1. fluorine incorporated in place of oxygen in an amorphous InGaZnO4 network quenched at 3 kelvin per picosecond, charge -1, as a fluoride ion, with two electrons trapped near it, with F bonded to Ga at 2.10 Å, Zn at 2.14 Å, In at 2.17 Å: r2SCAN (remark: a learned potential made the glass; in a larger cell the conduction band may take its electrons) maximum harmonic wavenumber ν̃_max of the defect atoms, host held fixed 378 cm^-1, net atomic charge of that F from Bader analysis -0.80 e